Computed values

When a two-dimensional structure of InGaSeTe in P6<sub>3</sub>mc, hexagonal (3-layer-thick film) is calculated with DFT-LDA (remark: doubtful), the ionization energy is 5.81 eV.